First-principles data

[DFT (r2SCAN)] LuB₃ (Pmc2₁): mass of Mg taken up in step 1 relative to initial sample mass = 23.4 %
[DFT (r2SCAN)] Be₂RuNi₂Tm (Cmmm): mass of Mg taken up in step 1 relative to initial sample mass = 2.2 %
[DFT (r2SCAN)] Cu₂Hf₂Th₂O (I4/mmm): mass of Mg taken up in step 1 relative to initial sample mass = 1.3 %
[DFT (r2SCAN)] Ni₃ThY₃CsC₉ (Pmn2₁): mass of Mg taken up in step 1 relative to initial sample mass = 58.4 %
[DFT (r2SCAN)] YB3 (Pmc21): mass of Mg taken up in step 1 relative to initial sample mass = 60.1 %
[DFT (r2SCAN)] Pt₂Mg₃Nd (P6/mmm): mass of Mg taken up in step 1 relative to initial sample mass = 4.0 %
[DFT (r2SCAN)] yttrium(II) oxide (R-3m): mass of Mg taken up in step 1 relative to initial sample mass = 7.7 %
[DFT (r2SCAN)] Lu3InO (Pm-3m): mass of Mg taken up in step 1 relative to initial sample mass = 3.3 %
[DFT (r2SCAN)] YIrZn (P-62m): mass of Mg taken up in step 1 relative to initial sample mass = 8.4 %
[DFT (r2SCAN)] Hg₂Zr₆O (Fm-3m): mass of Mg taken up in step 1 relative to initial sample mass = 2.5 %
[DFT (r2SCAN)] Sc₂BO (P-3m1): mass of Mg taken up in step 1 relative to initial sample mass = 7.4 %
[DFT (r2SCAN)] Y2Ti2Cu2O (I4/mmm): mass of Mg taken up in step 1 relative to initial sample mass = 3.9 %